Task: estimate the PBEsol on r2SCAN geometries result for vacancy-assisted Al migration in Ti3SiC2 (space group P6_3/mmc, #194) (substituting for Si, as a complex with a vacant Si site) (remark: not checked against measurements; activation energies built on it missed their lab check).
Answer: migration barrier (within the (001) plane) 1.06 eV and top of the highest hop in which the guest moves (above the lowest guest-vacancy pair) 1.06 eV